{"compound": "GaN(0001), with NH2 on three in four of the top Ga atoms and NH3 on the rest", "system": "surface N atom (bonded to 2 H and Ga; accepting 2 H bonds from N, donating 2 H bonds to N; level with the surface's top heavy atom; one of 9 alike)", "method": "r²SCAN ΔSCF on r²SCAN+rVV10 geometries", "remark": "its lab check passed, but had no case like this; the slab has an unscreened polarization field; the slab's own field lowers the top's lines by roughly 0.2 eV against the substrate's", "ΔBE(N 1s) vs. the substrate peak [eV]": 0.92, "initial-state N 1s chemical shift referenced to the substrate signal [eV]": -0.39}
{"compound": "CCCCC* → CCCC* + C* on Al-terminated Al3Ti(110)", "method": "rev-vdW-DF2", "C···C distance in the TS, breaking bond [Å]": 2.41, "transition-state imaginary-mode wavenumber with immobile slab atoms, sign dropped [cm⁻¹]": 52, "Bader charge on the adsorbate in the transition state (net) [e]": -6.50, "zero-point vibrational energy correction to the forward reaction barrier [eV]": -0.06}
{"compound": "on Mo(321), the step SiH3OC(CH3)(CHC(CH3)(O))(a) → acac(a) + SiH3(a)", "system": "acac: acetylacetonate", "method": "r²SCAN+rVV10//rev-vdW-DF2", "remark": "not checked against measurements; a lower, chelated state may have been missed", "surface reaction energy ΔE, each adsorbate in its own cell [eV]": -1.56}
{"compound": "amorphous oxide with a metal composition of In:Ga:Zn = 3:1:1", "system": "O atom (bonded to 3 In; to 4 In without the defect; 3.29 Å from the defect) at an O vacancy holding one H (charge +1; as H on metal; the missing O was bonded to 3 In and 1 Ga; nearest metals Ga at 1.7 Å, In at 2.3 Å, In at 2.6 Å, In at 2.7 Å and In at 3.3 Å)", "method": "HSE06 on r²SCAN geometries", "remark": "such values missed their lab check; a learned potential made the glass; the sign means little, as η is near 1", "¹⁷O quadrupole coupling constant (C_Q) [MHz]": -4.82}
{"compound": "formation of the SiF⁺/OH⁻ ion pair in electron collisions with free SiF(OH) molecules", "method": "CCSD(T)//ωB97X-D3(BJ)", "remark": "not checked against measurements", "thermochemical onset at 0 K [eV]": 11.09}
{"compound": "amorphous HfO2 with 6.7 OH per nm²", "system": "reaction ZrCp(NMe2)3 → Zr(C5H5)(NMe2)2* + NMe2* (ZrCp(NMe2)3 = (cyclopentadienyl)tris(dimethylamido)zirconium), 1.19 nm² cell", "method": "HSE06-D3(BJ)//r²SCAN+rVV10", "remark": "r2SCAN+rVV10 missed its lab check on barriers; a lower path may exist; includes a rearrangement of the surface; one patch of a glass that a learned potential made; the saddle may be that of another motion", "E_a from the adsorbed state [eV]": 1.35}
{"compound": "CaPd5", "space_group": "P6/mmm", "method": "PBEsol", "remark": "not checked against measurements", "ballistic conductance per unit area across the (0001) plane [×10¹⁵ S/m²]": 0.933, "ballistic conductance per unit area across the (10-10) plane [×10¹⁵ S/m²]": 0.645, "ballistic conductance per unit area across the (11-20) plane [×10¹⁵ S/m²]": 0.663, "ballistic conductance per unit area across the (10-11) plane [×10¹⁵ S/m²]": 0.899, "mean ballistic G/A, averaged over all planes [×10¹⁵ S/m²]": 0.813}
{"compound": "β-ZrF4(-111)", "system": "reaction Zr(hfac)2* + F* + Hhfac(g) → Zr(hfac)3* + HF(g) at a top Zr atom (originally bonded to 6 F), 1.80 nm² cell", "method": "rev-vdW-DF2//r²SCAN+rVV10", "remark": "not checked against measurements; a state may be metastable", "reaction energy of the ligand's uptake [eV]": 0.08}